{"formula": "zinc-blende GaAs", "sg": "F-43m", "xc": "r2SCAN", "density [g/cm^3]": 5.28, "formation energy with respect to competing phases [meV atom⁻¹]": -454, "cohesive energy per atom [eV/atom]": 3.31, "experimental value": "density 5.32 g/cm³ (semi-insulating), cohesive energy 155 kcal/mol (zincblende)"}
{"formula": "monoclinic Ni2Pd6Te", "sg": "C2/m, monoclinic", "xc": "PBEsol", "density [g/cm^3]": 11.12, "electronic DOS g(E_F) [per eV per atom]": 1.26}
{"formula": "monoclinic Nb2SiO5", "sg": "C2/m, monoclinic", "xc": "r2SCAN", "density [g/cm^3]": 5.32, "formation energy with respect to competing phases [meV atom⁻¹]": 52, "cohesive energy per atom [eV/atom]": 6.67}
{"formula": "tetragonal Co3Pd4Be5", "sg": "P4/mmm, tetragonal", "xc": "r2SCAN", "density [g/cm^3]": 8.34, "formation energy with respect to competing phases [meV atom⁻¹]": 20, "cohesive energy per atom [eV/atom]": 4.54, "electronic DOS g(E_F) [per eV per atom]": 0.38}
{"formula": "Ba3BiO6", "sg": "P21/c", "xc": "r2SCAN", "density [g/cm^3]": 6.47, "formation energy with respect to competing phases [meV atom⁻¹]": 70, "cohesive energy per atom [eV/atom]": 4.68, "electronic DOS g(E_F) [per eV per atom]": 0.39}
{"formula": "trigonal MgCoCuZn2As3", "sg": "P-3m1, trigonal", "xc": "r2SCAN+rVV10", "density [g/cm^3]": 5.85, "formation energy with respect to competing phases [meV atom⁻¹]": 186, "cohesive energy per atom [eV/atom]": 3.09, "electronic DOS g(E_F) [per eV per atom]": 0.28}
{"formula": "trigonal MgNb2O6", "sg": "P3, trigonal", "xc": "r2SCAN", "density [g/cm^3]": 5.03, "formation energy with respect to competing phases [meV atom⁻¹]": 89, "cohesive energy per atom [eV/atom]": 6.42, "experimental value": "MgNb2O6 (columbite, Pbcn): density 5.04 g/cm³"}
{"formula": "rhombohedral SnGe5Si", "sg": "R-3m, rhombohedral", "xc": "r2SCAN", "density [g/cm^3]": 5.30, "formation energy with respect to competing phases [meV atom⁻¹]": 131, "cohesive energy per atom [eV/atom]": 3.77, "electronic DOS g(E_F) [per eV per atom]": 0.21}
{"formula": "monoclinic GeV3OS4", "sg": "P2, monoclinic", "xc": "r2SCAN+rVV10", "density [g/cm^3]": 4.22, "formation energy with respect to competing phases [meV atom⁻¹]": 244, "cohesive energy per atom [eV/atom]": 4.90, "electronic DOS g(E_F) [per eV per atom]": 0.13}
{"formula": "orthorhombic Cu2Zn2O3", "sg": "Cmc2_1, orthorhombic", "xc": "r2SCAN", "density [g/cm^3]": 6.02, "formation energy with respect to competing phases [meV atom⁻¹]": 95, "cohesive energy per atom [eV/atom]": 3.81}
{"formula": "tetragonal CrTiMoO6", "sg": "P4_2nm, tetragonal", "xc": "r2SCAN+U", "density [g/cm^3]": 5.11}
{"formula": "rhombohedral Zr9C8Sb2", "sg": "R-3m, rhombohedral", "xc": "r2SCAN", "density [g/cm^3]": 6.57, "formation energy with respect to competing phases [meV atom⁻¹]": 14, "cohesive energy per atom [eV/atom]": 7.10, "electronic DOS g(E_F) [per eV per atom]": 0.21}